[r2SCAN on HSE06 geometries] monoclinic hafnium oxide, nickel atom occupying a hafnium lattice site, charge -2, spin 1, about C1 symmetry, nucleus: Ni with 4 O at 1.97 to 2.20 Å, part of the defect and with the most spin: integrated spin magnetization in the atom's Voronoi volume = 1.706 electrons
[PBEsol ΔSCF on r2SCAN+rVV10 geometries] bare NiSi(010), in the setting Pnma, whose b is the shortest axis, surface Si atom (bonded to 4 Ni and Si, and to N of the adsorbate; level with the adsorbate-free surface's top heavy atom) beside intact adsorbed NH3, coverage 0.89 per nm² (remark: its lab check passed, but had no case like this; the thin slab distorts; the surface is metastable, as it has a lower form): Si 2p3/2 BE (vs. E_F, one-point calibration to experiment) = 100.07 eV, E_B(Si 2p3/2) − E_B(substrate Si 2p3/2) = 0.30 eV
[r2SCAN ΔSCF on HSE06 geometries] SiO2 on the polar faces of 4H-SiC (model 4), C atom (bonded to 1 C at 1.53 Å and 3 Si at 1.92 to 2.03 Å; 0.8 Å from the defect's centre; 1.3 Å into the 4H-SiC from the interface at the Si face (0001) of 4H-SiC) at a regular C-C bond (charge +2; 1.2 Å into the 4H-SiC from the interface at the Si face (0001) of 4H-SiC) in a stack (remark: atoms' shifts narrowly missed their lab check; one small model of the interface; a bond of the stack has broken; a final state kept from drawing electrons into an empty level): C 1s core-level shift relative to the same atom in the defect-free structure = 1.51 eV
[ωB97X-D3(BJ)] gas-phase reaction between GeH4 and GeH2 yielding the insertion product GeH3GeH3: transition-state entropy at 298 K and 1 bar (relative to the separated reactants, singlet path) = -138.8 J/(mol K), zero-point contribution to the transition-state enthalpy (relative to the separated reactants, singlet path) = 8.3 kJ/mol
[LAK on r2SCAN geometries] a-InGaZnO (In:Ga:Zn = 1:1:4), O atom (bonded to 1 In and 3 Zn at 1.91 to 2.13 Å), quenched structure 4, no defects (remark: such values missed their lab check; a learned potential made the glass): ¹⁷O quadrupolar coupling constant C_Q = 2.85 MHz
[r2SCAN+rVV10] Ru (0001), bare, HfCl4 adsorbed on a full inhibitor layer of acetic acid (bound by AcOH → C2H3O2* + ½ H2; 7.6 per nm²), less one molecule per cell,, 1.57 nm² periodic slab model (remark: the inhibitors move aside, over an unknown barrier): closest approach of the molecule's Cl to any surface Ru atom = 2.45 Å, closest Hf···O contact, Hf of the molecule to O of an inhibitor = 2.00 Å, Δz of the precursor's Hf from the undisturbed layer's top heavy atom, positive above it = 0.1 Å, net charge of the adsorbed molecule by Bader charge analysis = 0.01 e
[r2SCAN ΔSCF on HSE06 geometries] Al2O3/In0.5Ga0.5As(110), O atom (bonded to 2 Al at 1.76 to 1.89 Å and 1 Ga at 2.05 Å; 1.0 Å into the amorphous Al2O3 from the interface) in a stack (remark: atoms' shifts narrowly missed their lab check; one small model of the interface; the alloy is an ordered stand-in): O 1s BE shift (reference: mean peak position inside the amorphous Al2O3 film) = -1.39 eV
[r2SCAN+rVV10 on rescaled rev-vdW-DF2 geometries] Hf_W defect 1.2 Å beneath the Si-terminated surface of tetragonal WSi2(112) (remark: the same calculation in rev-vdW-DF2 missed its lab check on pure metals): substitution energy of Hf for W relative to bulk Hf and bulk W = -0.18 eV, segregation energy ΔE_seg referenced to a like site 5.1 Å beneath the surface (negative values favour this site) = -0.68 eV
[PBE0-D3(BJ)] gas-phase reaction Si(nPr)4 → SiH(nPr)3 + propene (remark: not checked against measurements): one-step activation enthalpy at 298 K = 335.6 kJ mol⁻¹, single-step entropy of the transition state relative to the reactants at 298 K and 1 bar = -3 J/(mol K)
[PBE0-D3(BJ)//ωB97X-D3(BJ)] the gas-phase dissociative ionization e⁻ + MoO2(OH)2 → MoO2(OH) + OH⁺ + 2 e⁻ (remark: not checked against measurements): thermodynamic threshold energy at 0 K = 17.49 eV
[LDA] wurtzite AlN with Y on 33.3% of the cation sites, (0001) film at 0% biaxial strain, one quasi-random Al32Y16N48 cell (remark: not checked against measurements): stiffened longitudinal acoustic velocity along c = 7.88 km s⁻¹
[LDA] a parallel bilayer of ZrS2 on H-MoTe2 in AbA CaB stacking, sites lettered from the bottom, anions in capitals, strained to a common lattice (remark: not checked against measurements; rough, as the gap is nearly or fully closed): E_rel (reference: AbA BcA stacking) = 52.24 meV per unit cell, distance from the top atomic plane of the lower layer to the bottom atomic plane of the upper layer = 3.167 Å, electrostatic potential step Δφ across the slab (vacuum above minus below) = -403.4 mV, rigid-layer shear (C) mode frequency = 8.7 cm^-1, layer-breathing phonon frequency with the layers treated as rigid = 32.8 cm^-1
[RPBE//PBE0-D3(BJ)] gas-phase reaction Cu(acac)2 → Cu(acac)(CH3) + CH3C(O)CHCO, acac: acetylacetonate (remark: not checked against measurements): ΔH_298K of reaction = 177.0 kJ mol⁻¹
[rev-vdW-DF2] AlH(CH3)2 surface species on an Al3Ti(110) slab with aluminum termination (remark: some starts fell apart, so it may be short-lived): d_min(Al_ads-Al_surf) = 2.63 Å, shortest Al–Ti bond length between adsorbate and surface = 2.78 Å, shortest C–Al bond length between adsorbate and surface = 2.13 Å, shortest H–Al bond length between adsorbate and surface = 1.73 Å, maximum Al–C bond distance in the adsorbate = 2.36 Å, adsorbate Al–H bond length = 1.81 Å
[HSE06-D3(BJ)//r2SCAN+rVV10] amorphous SiO2 surface with an OH density of 4.1 nm⁻², etch step (*O)3SiF + H2O(g) → (*O)2SiF(OH) + *OH (H2O breaking the Si-O back bond), starting geometry around one Si atom: Si-F bond of 1.59 Å, Si-O bonds of 1.60, 1.63 and 1.63 Å, in a cell of 1.45 nm² (remark: not checked against measurements; one patch of a glass that a learned potential made; one site of one small amorphous model; the reference surface relaxed to a lower form; the surface is metastable, as it has a lower form): E_ads before reaction (negative = bound) = -0.71 eV, E(product) − E(separated reactants) = -1.14 eV, reaction energy from the separated reactants to the product, at the best site found = -1.19 eV
[r²SCAN] interstitial F in amorphous InGaZnO4, charge -1, as a fluoride ion, with F bonded to Zn at 2.02 Å, Zn at 2.06 Å, In at 2.31 Å (remark: a learned potential made the glass): highest harmonic vibrational frequency of the defect atoms (host fixed) = 404 cm^-1, Bader partial charge on that fluorine = -0.80 e
[r2SCAN ΔSCF on r2SCAN+rVV10 geometries] gaseous tris(acetylacetonato)aluminium (Al(acac)3), C atom (bonded to H and 2 C; one of 3 alike), isolated molecule (remark: its lab check passed, but lacked some of these elements): C 1s photoelectron peak position on a vacuum-referenced binding-energy scale calibrated with one experimental line = 289.33 eV, C 1s core-level shift with respect to C bound to 4 H atoms in gaseous CH4 = -1.51 eV, initial-state contribution to the carbon 1s chemical shift from carbon with 4 bonded hydrogen neighbours in CH4 vapour = -0.02 eV, C 1s final-state shift (screening part only) vs. C bonded to 4 H in CH4(g) = -1.49 eV
[r2SCAN-D4/SMD//B3LYP-D4 with 12 explicit outer waters] anation of [HfCl3(H2O)5]⁺ by Cl⁻ to form [HfCl4(H2O)2] + 3 H2O in aqueous medium (remark: the same calculation in ωB97M-V/SMD missed its lab check; the method's mean absolute error on like measurements is 1.9 log units): log10 of the association constant at 25 °C = 1.7
[ωB97M-V//r2SCAN+rVV10] fluorinated β-Ga2O3(010), with 11.6 F per nm², reaction Ga(CH3COO)* + 2 F* → Ga vacancy + GaF2(CH3COO)(g) at a top Ga atom (originally bonded to 3 F and 2 O), 1.37 nm² cell (remark: not checked against measurements; the surface is metastable, as it has a lower form): E_des(etch product) = 5.53 eV
[GGA-PBEsol] bare β-Si3N4(0001), band of the C-H stretch of CH3 bonded to C (the 3rd highest in wavenumber of 3 such; one mode per cell) at the reacting site after the step Hf(NEtMe)4 → Hf(NEtMe)3* + NEtMe*, 1.5 nm² cell (remark: the product may have lower forms): average length of the bonds undergoing the stretching vibration = 1.121 Å
[scalar-relativistic LDA] isolated neutral K–Ca atom pair, lowest-lying state found, measured from the free-atom dissociation limit (remark: not checked against measurements): interaction energy at a separation of 0.5 Å = 856.2 eV, interaction energy at a separation of 0.6 Å = 521.1 eV, interaction energy at a separation of 0.7 Å = 333.5 eV, interaction energy at a separation of 0.8 Å = 209.9 eV, interaction energy at a separation of 0.9 Å = 133.7 eV, interaction energy at a separation of 1 Å = 90.30 eV
[optB88-vdW//rev-vdW-DF2] an adlayer of atomic Al on Al/Ir-terminated IrAl(110), 1.02 nm² cell (remark: not checked against measurements): average formation energy per adsorbate with respect to solid Al, 1.0 adsorbates/nm² = -0.91 eV, average formation energy per adsorbate with respect to solid Al, 3.9 adsorbates/nm² = -0.80 eV, average formation energy per adsorbate with respect to solid Al, 9.8 adsorbates/nm² = -0.52 eV, average formation energy per adsorbate with respect to solid Al, 11.7 adsorbates/nm² = -0.51 eV, average formation energy per adsorbate with respect to solid Al, 13.7 adsorbates/nm² = -0.44 eV, average formation energy per adsorbate with respect to solid Al, 15.6 adsorbates/nm² = -0.42 eV
[r2SCAN-D4//ωB97X-D3(BJ)] the gas-phase reaction MoOF4 + Si(OH)(OSiH3)3 → MoO(OSi(OSiH3)3)F3 + HF, second reactant: a molecular model of a lone silanol; surface modeled: silica (remark: not checked against measurements): singlet TS enthalpy relative to isolated reactants (T = 298 K) = 1.0 kJ mol⁻¹
[rev-vdW-DF2] cyclo[CCCH2CH2CHCCH2CH] adsorbed on Ir(211): shortest C–Ir bond length between adsorbate and surface = 2.00 Å, d_max(C-C) within the adsorbate = 1.54 Å
[HISS] V_O + 2 H near the a-Al2O3/a-InGaZn4O7 interface, z = 0.2 Å into amorphous InGaZn4O7, with z = 0 at interface 2 (remark: one site in one model; includes a wider rearrangement of the stack; not checked against measurements): energy released on binding 2 free H atoms at constant charge +1 = 4.81 eV, energy released on binding 2 free H atoms at constant charge 0 = 4.66 eV, total detachment energy of 2 H to free atoms, Fermi level at the conduction band edge of amorphous InGaZn4O7 = 4.92 eV
[CCSD(T)//ωB97X-D3(BJ)] electron-impact cracking of SiH2FI gas to SiHFI⁺ + H + 2e⁻ (remark: not checked against measurements): thermodynamic threshold energy at 0 K = 11.58 eV
[RPBE//rev-vdW-DF2] dissociation step *CHCHCH → *C2H2 + *CH on the (100) facet of TiN terminated by both N and Ti: activation energy (E_a) relative to the adsorbed reactant state = 2.27 eV
[ωB97M-V//ωB97X-D3(BJ)] gaseous SnH2(CF3)⁺, cation of: dihydrido(trifluoromethyl)tin: ground-state 2S + 1 value = 1
[scalar-relativistic CCSD(T)] isolated neutral Sb–Xe atom pair, lowest-lying state found, measured from the free-atom dissociation limit (remark: not checked against measurements): interaction energy at a separation of 3.75 Å = 0.071 eV, interaction energy at a separation of 4 Å = 0.018 eV
[r2SCAN+rVV10] Al0.67Sc0.33N, layered hexagonal, buckling suppressed by constraint, In dopant on 8.33% of cation sites, unstressed, disorder represented by a single Al28Sc16In4N48 quasirandom cell (remark: not checked against measurements): unit-cell parameter a = 3.467 Å, c-axis length = 4.345 Å
[HSE] oxygen-vacancy–fluorine complex near the interface of an amorphous HfO2 film on amorphous InGaZn4O7, z = 1.8 Å into amorphous InGaZn4O7, with z = 0 at interface 1 (remark: one site in one model; a lower structure may be missing; not checked against measurements): fluorine binding energy with respect to interstitial F 6.1 Å into amorphous InGaZn4O7 (positive = bound), Fermi level at the valence-band maximum of amorphous InGaZn4O7 = 0.96 eV, binding energy (positive if bound) relative to interstitial F 6.1 Å into the amorphous InGaZn4O7, Fermi level at mid-gap of amorphous InGaZn4O7 = 0.96 eV, binding energy of F relative to interstitial F at 6.1 Å into the amorphous InGaZn4O7, positive for bound, E_F at the a-InGaZn4O7 CBM = 0.96 eV
[a collision-limit estimate on r2SCAN-D4//PBE0-D3(BJ)] gas-phase reaction Ta(OH)5 → Ta(OH)4 + OH (remark: not checked against measurements): log10 of an upper bound on the high-pressure rate constant in s⁻¹ at 200 °C = -32.9, log10 of an upper bound on the high-pressure rate constant in s⁻¹ at 300 °C = -23.9, log10 of an upper bound on the high-pressure rate constant in s⁻¹ at 400 °C = -17.6